DFT results

CeHf3Si4 [Pm], -1% uniaxial strain along [100] by PBEsol -> volume 18.0 Å³ per atom
ordered PbZr0.5Ti0.5O3 [No. 25] by HSE06 -> computed band gap 3.43 eV
Ba2SrCaTi4O12 [I4/mmm], +1% biaxial strain in the (110) plane by PBE -> computed band gap 1.80 eV
HfSSe, freestanding sheet by PBEsol -> mean in-plane Young's modulus of the sheet 75.69 N/m
ordered Ta0.5Nb0.5As0.5P0.5 [No. 44], -1% biaxial strain parallel to (001) by PET-MAD-S 1.6 (machine-learned potential) -> energy relative to the unstrained cell 3.357 meV/atom, mean in-plane stress, positive in tension -3.266 GPa
LiInBr2I2 [P2/m] by PBE+D3(BJ) -> density 4.814 g/cm³, mean distance to the nearest neighbour 2.769 Å, lattice constant a 6.640 Å, lattice constant b 4.086 Å, lattice constant c 6.858 Å, β of the conventional cell 97.05 °
Zr2CN [No. 99] by LDA (remark: doubtful: it includes the strain energy of another functional's geometry) -> energy of formation -1.72 eV per atom
ordered Cs0.5Na0.5Cd4Bi3 [No. 47], -0.75% biaxial strain parallel to (001) by PBE (remark: doubtful) -> energy relative to the unstrained cell 0.315 meV/atom
IrSbS [No. 29] by PBEsol -> static permittivity 21.4
LuYFe4 [F-43m] by PBE -> net moment 1.04 μB per atom
ZnTi [No. 221], with the lattice vectors of ZnLi by PBEsol -> elastic constant C12 156.1 GPa, elastic constant C44 129.8 GPa
K2Cr2Ga2O7 [No. 164] by PBE+U -> volume 21.3 Å³ per atom